A Ge-for-Y substitution adjacent to a Hf-for-Y substitution in bixbyite Y₂O₃ (in its lowest form at each charge) was studied in r2SCAN (remark: not checked against measurements), where its defect relaxation volume for q = 0 equals -4.3 Å³, its lowest (most negative or least positive) strain derivative of the formation energy among defect orientations, (001) biaxial tension, q = 0 equals -20 meV/%, its maximum dE_f/dε over defect orientations for biaxial tensile strain in the (001) plane, charge state 0 equals 82 meV/%, its lowest slope of formation energy vs. tensile strain among defect orientations, uniaxial stress along [110], charge 0 equals -19 meV/% and its strain sensitivity of the defect formation energy under [110] uniaxial tensile stress, signed maximum over orientations (q = 0) equals 68 meV/%. A Be-for-Ga substitution in zinc-blende GaAs (in its lowest form at each charge) was studied in r2SCAN, where its V_rel (q = -1, E_F = VBM) equals -12.8 Å³, its defect relaxation volume in charge state -1 at E_F = E_CBM equals -30.5 Å³, its dΔE_f/dε for (001) in-plane biaxial strain (positive in tension), q = -1, ε_F = 0 at the VBM equals 66 meV/% and its strain derivative of the defect formation energy under uniaxial tension along [110], charge state -1, Fermi level at the VBM equals 33 meV/%. Within HSE06, a C-for-O substitution adjacent to a Sc-for-Hf substitution in HfO₂ (Pca2₁, No. 29) (in its lowest form at each charge) (remark: not checked against measurements) is found to have a V_rel (q = +3, E_F = VBM) of 8.7 Å³, a defect relaxation volume in charge state +3 at E_F = E_CBM of 12.9 Å³, a dΔE_f/dε for (001) in-plane biaxial strain (positive in tension), q = +3, ε_F = 0 at the VBM of -170 meV/% and a strain derivative of the defect formation energy under uniaxial tension along [100], charge state +3, Fermi level at the VBM of -83 meV/%. Within DD-r2SCAN, Sc on Al's site next to Si on Al's site in wurtzite AlN (P63mc) (in its lowest form at each charge) (remark: not checked against measurements) is found to have a V_rel (q = -1, E_F = VBM) of 8.8 Å³, a defect relaxation volume in charge state -1 at E_F = E_CBM of 1.8 Å³, a dΔE_f/dε for (001) in-plane biaxial strain (positive in tension), q = -1, ε_F = 0 at the VBM of -276 meV/%, a strain derivative of the defect formation energy for uniaxial stress along [100] (tensile strain positive), charge state -1, E_F at the VBM, minimum over defect orientations of -121 meV/% and a max ∂E_form/∂ε for [100] uniaxial stress, tension positive, maximum taken over orientations, charge state q = -1, ε_F = VBM of -78 meV/%. A Na-for-Zn substitution adjacent to a Na-for-Zn substitution in B4 ZnO (in its lowest form at each charge) was studied in DD-r2SCAN (remark: not checked against measurements), where its V_rel (q = -1, E_F = VBM) equals 11.4 Å³, its defect relaxation volume in charge state -1 at E_F = E_CBM equals 8.9 Å³, its dΔE_f/dε for (001) in-plane biaxial strain (positive in tension), q = -1, ε_F = 0 at the VBM equals -145 meV/% and its strain derivative of the defect formation energy under uniaxial tension along [100], charge state -1, Fermi level at the VBM equals -40 meV/%. Within DD-r2SCAN, a F-for-O substitution adjacent to a Zr-for-Al substitution in sapphire (Al₂O₃) (in its lowest form at each charge) (remark: not checked against measurements) is found to have a V_rel (q = +1, E_F = VBM) of 13.1 Å³ and a defect relaxation volume in charge state +1 at E_F = E_CBM of 21.2 Å³. Hf on Si's site next to Hf on Si's site in alpha-quartz SiO2 (P3221) (in its lowest form at each charge) was studied in DD-r2SCAN (remark: not checked against measurements), where its V_rel (q = -1, E_F = VBM) equals 49.8 Å³ and its defect relaxation volume in charge state -1 at E_F = E_CBM equals 29.1 Å³. Within r2SCAN, a substitutional Sb dopant adjacent to a C interstitial in c-Si (in its lowest form at each charge) is found to have a V_rel (q = -1, E_F = VBM) of 16.4 Å³, a defect relaxation volume in charge state -1 at E_F = E_CBM of 19.2 Å³, a (dE_f/dε_∥)_min over orientations, (001) biaxial strain, tension positive, q = -1, E_F = E_VBM of -222 meV/%, an upper bound over defect orientations of the formation energy change per unit tensile biaxial strain in the (001) plane, charge -1, Fermi level at VBM of 68 meV/%, a strain derivative of the defect formation energy for uniaxial stress along [110] (tensile strain positive), charge state -1, E_F at the VBM, minimum over defect orientations of -107 meV/% and a max ∂E_form/∂ε for [110] uniaxial stress, tension positive, maximum taken over orientations, charge state q = -1, ε_F = VBM of 65 meV/%.